We ran HSE06 on r²SCAN geometries on a-SiOₓ with x = 1.75 and one extra Cu atom (mean over cells' lowest sites) (remark: not checked against measurements; the glass is a bond-switching model; charge or spin leaves the guest in some cells; an electronic state is unsure; inside a band) and found that its ε(+2/+1) − Ev is -0.47 eV. When polar Pca2₁ HfO₂ containing Ba on 3.12% of cation sites together with compensating O-site vacancies on 1.56% of O sites (clamped to the polar phase's (111) plane at 0% biaxial strain, in its own lowest orientation, one quasi-random Hf31BaO63 cell) is calculated with HSE06 on r²SCAN+rVV10 geometries (remark: not checked against measurements), the energy above the polar Pca2_1 film is 0.0 meV per formula unit. We ran HSE06 at r²SCAN's lattice on the complex formed by a nitrogen monovacancy and carbon on the silicon site in beta-silicon nitride (charge +1, Cs symmetry) and found that its mean C–N distance (defect C to 3 N neighbours) is 1.389 Å. We ran DFT-PBEsol on polar orthorhombic (Pca21) Hf0.5Zr0.5O2 with Ce on 12.5% of the cation sites (stress-free, one quasi-random Hf14Zr14Ce4O64 cell, uniform polarization reversal with the polar and spacer layers swapping roles) (remark: the same calculation in r2SCAN+rVV10 missed its lab check; another path to the same state is lower; real films switch at far lower fields) and found that its forward-switching intrinsic Ec, from the steepest gradient of the energy–polarization path is 13.6 MV/cm and its backward intrinsic coercive field (maximum-slope estimate from the switching path) is 12.8 MV/cm. We ran r²SCAN+rVV10 on Pt(MeCp)Me3 adsorbed on amorphous Al2O3 with 7.2 F per nm² (coverage 0.90 per nm², intact) (remark: one small patch, and a learned potential made the glass; the surface is metastable, as it has a lower form) and found that its surface distortion energy is 0.52 eV, its adsorbate preparation energy is 0.20 eV, its interaction energy of adsorbate and substrate frozen in their adsorbed geometries is -1.87 eV and its nonlocal dispersion contribution to the adsorption energy is -0.46 eV. We ran binary-encounter-Bethe (BEB) theory on Hartree-Fock orbitals with an ωB97M-V threshold on gaseous ZrCp(NMe2)3 (name: (cyclopentadienyl)tris(dimethylamido)zirconium) (remark: not checked against measurements; Hartree-Fock's electronic state may differ from DFT's) and found that its peak electron-impact TICS is 38.4 Å² and its electron energy at the peak of the ionisation cross section is 75 eV. We ran transition-state theory on PBE0-D3(BJ) on the gas-phase reaction GeMe3(OMe) → GeHMe3 + HCHO (remark: not checked against measurements) and found that its log10 of the high-pressure-limit rate constant in s⁻¹ at 200 °C is -15.8, its log10 of the high-pressure-limit rate constant in s⁻¹ at 300 °C is -10.8 and its log10 of the high-pressure-limit rate constant in s⁻¹ at 400 °C is -7.2. When ZrPtAl (P-62m) (r2SCAN structure) is calculated with DFT-PBEsol, the average carrier speed at the Fermi level is 3.28 ×10⁵ m/s.